Computed values

Within optB88-vdW, a (010)-oriented Pd5Au surface (space group C2/m) (slab thickness = 8.3 Å) is found to have an electron work function of 4.9 eV.
Within r2SCAN+rVV10, BaPdNiO4 (space group Imma) is found to have a calculated largest energy gap near the Fermi level of 0.466 eV and a calculated gap between the highest occupied and lowest unoccupied levels of 0.466 eV.
Within optB88-vdW, a neutral vacancy on the silver sublattice (site 2 of 3) in Sr2Ag4ZnSn3 (space group P-4m2) (30-atom supercell, referenced to the pure elements) (remark: doubtful: it includes the strain energy of another functional's geometry) is found to have an E_form of 0.3 eV.
a (11-20)-oriented SrPbSe2 surface (space group R-3m) (slab thickness = 4.4 Å) was studied in HSE06, where its calculated VBM–CBM gap equals 3.1 eV.
Within r2SCAN+SOC, a (010)-oriented YSc5S6 surface (space group C2/m) (slab thickness = 11.0 Å) is found to have a surface energy per unit area of 1.1 J m-2.
Within HSE06, a (100)-oriented VHfTaO6 surface (space group P42nm) (slab thickness = 4.7 Å) is found to have a calculated VBM–CBM gap of 2.9 eV.
ScCuOS (space group R-3m) was studied in HISS, where its calculated smallest valence-to-conduction band gap at the same k-point equals 3.094 eV.
Within SOGGA, a neutral vacancy on the aluminum sublattice (5-fold site) in CaPtPdAl2 (space group P4/nmm) (30-atom supercell, referenced to the pure elements) (remark: doubtful: it includes the strain energy of another functional's geometry) is found to have an E_form of 2.1 eV.
Within DD-r2SCANH, Sr6S5Se (space group C2/m) is found to have a calculated largest energy gap near the Fermi level of 4.251 eV and a calculated gap between the highest occupied and lowest unoccupied levels of 4.251 eV.
Within HSE06, the (001) surface of ScNb2O6 (space group P21/c) (5.7 Å film) (remark: doubtful: it includes the strain energy of another functional's geometry) is found to have a surface energy per unit area of 1.0 J m-2.
a (101)-oriented Ta2Al surface (space group I4/mcm) (slab thickness = 17.8 Å) was studied in r2SCAN, where its electron work function equals 4.2 eV.
Potassium substituting for barium in BaPt2Ga2 (space group I4/mmm) (1 out of 5) was studied in PBEsol, where its ΔE_sub equals 1.8 eV.
Within LDA, Ta3Mo2Rh (space group P4/mmm) is found to have a density of states N(E) averaged over approximately E_F ± 0.4 eV of 0.655 states/eV per atom.
Within r2SCAN, the (010) surface of Zr2Pt2Ga (space group C2/c) (5.6 Å film) is found to have an electron work function of 3.8 eV.
Within rVV10, UNI (space group P4/nmm) is found to have an enthalpy of formation of -1.6 eV/atom.
a (100)-oriented RbHS surface (space group Cmcm) (slab thickness = 12.2 Å) was studied in BLYP, where its CBM depth below vacuum equals 1.2 eV.
Within PBEsol, a (100)-oriented K2AgVSe4 surface (space group Fddd) (slab thickness = 5.9 Å) is found to have a max. atomic spin moment m_s of 1.790 Bohr magnetons.
Within PBEsol+DMFT, MgFe3O4 (space group Pm-3m) is found to have a largest paramagnetic-state d-shell local moment at long times of 3.843 Bohr magnetons and a highest instantaneous on-site magnetic moment of the d electrons of 3.863 Bohr magnetons.
A neutral vacancy on the oxygen sublattice (3-fold site) in Hf3SiO8 (space group P-43m) (48-atom supercell, referenced to the pure elements) was studied in optB88-vdW (remark: doubtful: it includes the strain energy of another functional's geometry), where its E_form equals 6.6 eV.
Within HSE06, ordered In0.4Al0.6P0.8As0.2 (space group Imm2) is found to have an enthalpy of formation of -0.6 eV/atom.
The (100) surface of LaPd2Ga2 (space group P4/nmm) (4.4 Å film) was studied in PET-OMAD-S (machine-learned potential), where its surface energy per unit area equals 1.0 J m-2.
Within SevenNet-l3i5 (machine-learned potential), FeAsTe (space group P21/c) is found to have a V/N of 18 Å³ per atom.
Within r2SCAN+rVV10, ordered Ba0.5Sr0.5Bi2O4 (space group Cm) (remark: doubtful: it includes the strain energy of another functional's geometry) is found to have an enthalpy of formation of -1.9 eV/atom.
Sc4CSe3 (space group Cmmm) was studied in SG4, where its V/N equals 18 Å³ per atom.
Ti12Zn3Sn (space group Im-3m) was studied in MACE-MPA-0 (machine-learned potential), where its V/N equals 17 Å³ per atom.
Within r2SCAN+SOC, the (010) surface of YIrSi (space group Pnma) (4.2 Å film) is found to have an electron work function of 2.8 eV.
a (110)-oriented NbRu5Al4 surface (space group P4/mmm) (slab thickness = 6.4 Å) was studied in HSE06, where its calculated VBM–CBM gap equals 0.0 eV.
Within LDA, neutral interstitial oxygen in LaCo2B2 (space group I4/mmm) (cell size N_atoms = 25) is found to have a density of states N(E) averaged over approximately E_F ± 0.4 eV of 0.400 states/eV per atom.
Within r2SCAN, a (110)-oriented Ti2CO surface (space group I41/amd) (slab thickness = 4.5 Å) is found to have an electron work function of 3.2 eV.
Germanium substituting for silicon in Ir3NiSi2 (space group P-4m2) (1 out of 8) was studied in r2SCAN, where its ΔE_sub equals 1.4 eV.
Within LDA, a (010)-oriented Rb2H2Te surface (space group C2/c) (slab thickness = 8.9 Å) is found to have an ionization potential of 3.8 eV.
Within r2SCAN, hafnium substituting for zirconium (8-fold site) in Zr5GaSn3 (space group P63/mcm) (1 out of 20) is found to have a length of lattice vector a of 8.691 Å, a cell parameter along the c axis of 5.887 Å, an average distance from the dopant site to its 8 nearest neighbors of 3.028 Å and a relative change in volume per atom of -0.173 %.